DFT results

* cleavage of the Si-C bond in SiF3-CH2OH by aqueous HF2⁻, a cluster model for as-deposited and plasma-treated low-k dielectrics, 3 further explicit waters, etchant at 1 mol/L, associative path: ωB97M-V/SMD//B3LYP-D4 (remark: this method missed its lab check) electronic energy of the entrance-channel complex relative to the separated-reactant asymptote -29.4 kJ mol⁻¹, electronic energy change from the separated reactants to the first intermediate (adduct) -93.3 kJ mol⁻¹, second-TS electronic energy referenced to the separated reactants, Si-F forms and H transfer -70.1 kJ mol⁻¹, electronic energy of the second intermediate (adduct) relative to the isolated reactants -92.0 kJ mol⁻¹, electronic energy of TS3 (Si–C bond cleavage and H transfer) relative to separated reactants 10.6 kJ mol⁻¹, E_el(product complex) − E_el(separated reactants) -195.1 kJ mol⁻¹
* aqueous-phase Si–O bond breaking by H3PO4 in the Si(OH)3-OCH3 cluster modelling deposited SiO2, 3 further explicit waters, etchant at 1 mol/L, associative path: ωB97M-V/SMD//B3LYP-D4 (remark: this method missed its lab check) electronic energy of the entrance-channel complex relative to the separated-reactant asymptote -57.0 kJ mol⁻¹, ΔE‡_el (separated reactants → TS1, Si-O bond formation) -18.5 kJ mol⁻¹, electronic energy change from the separated reactants to the first intermediate (adduct) -19.0 kJ mol⁻¹, TS2 electronic energy (H transfer, vs. free reactants) -1.8 kJ mol⁻¹, electronic energy of the second intermediate (adduct) relative to the isolated reactants -31.6 kJ mol⁻¹, electronic energy ΔE of the third TS (rupture of the Si–O bond) measured from the isolated reactants -27.0 kJ mol⁻¹